- CuZn3InS5 (space group P1): r²SCAN (remark: signs depend on the cell's orientation) piezoelectric matrix element e31 (stress-charge form) 0.00 C m⁻², piezoelectric matrix element e32 (stress-charge form) 0.00 C m⁻², piezoelectric matrix element e33 (stress-charge form) -0.01 C m⁻², piezoelectric matrix element e34 (stress-charge form) 0.00 C m⁻², piezoelectric matrix element e35 (stress-charge form) -0.12 C m⁻², piezoelectric matrix element e36 (stress-charge form) 0.00 C m⁻²
- La2Cu2In (space group P4/mbm): r²SCAN electron-phonon resistivity at 300 K 78 μΩ cm
- SrAg₂O₃ (space group Pmmn, orthorhombic): r²SCAN (remark: has imaginary modes; without LO-TO splitting) top zone-centre optical mode 509 1/cm
- HoCuPb (space group P6₃mc, hexagonal): HSE06 intrinsic electron or hole concentration at 300 K 4.7e+20 per cm³, intrinsic electron or hole concentration at 600 K 4.9e+20 per cm³, intrinsic electron or hole concentration at 900 K 5.2e+20 per cm³
- BaZnGe (space group P6₃/mmc, hexagonal): r²SCAN superconducting critical temperature Tc at μ* = 0.10 0.00 K, superconducting critical temperature Tc at μ* = 0.16 0.00 K
- FeB2 (space group Pnma), at 300 K: r²SCAN grain-interior phonon thermal conductivity parallel to a at 100 nm grain size 25 W/(m·K), intragranular κ_lat along the b axis (grain size 100 nm) 29 W/(m·K), lattice contribution to the thermal conductivity along c within one grain of size 100 nm 28 W/(m·K)
- Cu₄HfSe₄ (space group I4̄2m, tetragonal): r²SCAN high-frequency relative permittivity 8.20, ionic permittivity 1.05, index of refraction (n) 2.86, birefringence 0.010, below-bandgap Fresnel reflectance 0.233, electronic part of the polarisability (αel) 31.4 Å³ per formula unit
- ZnIn₂Te₂Se₂ (space group C2, monoclinic), 600 K: r2SCAN+rVV10 cubic anharmonicity of the forces at classical thermal amplitudes as a percentage of the harmonic term 28, percentage contribution of four-phonon processes to the scattering of heat-carrying phonons 19, wave-like tunneling share of κL in percent 5